Calculated properties

The etch step (*Ge)(*GeH)2Ge(CH3) + HCl(g) → (*Ge)(*GeH)GeCl(CH3) + *GeH2 (HCl breaking the Ge-Ge chain bond) on Ge(110) surface with each topmost Ge atom bonded to one H atom (1.36 nm² cell) was studied in transition-state theory on rev-vdW-DF2//r2SCAN+rVV10 (remark: r2SCAN+rVV10 missed its lab check on barriers; a lower path may exist), where its log₁₀ of the barrier-crossing rate (s⁻¹ per free site) from the gas phase at 25 °C and 1 Torr equals -22.5, its log₁₀ of the barrier-crossing rate (s⁻¹ per free site) from the gas phase at 250 °C and 1 Torr equals -11.3, its log₁₀ of the barrier-crossing rate (s⁻¹ per free site) from the gas phase at 600 °C and 1 Torr equals -5.2, its log₁₀[k(25 °C)/s⁻¹] for reaction from the adsorbed complex equals -15.9 and its log₁₀[k(250 °C)/s⁻¹] for reaction from the adsorbed complex equals -3.8.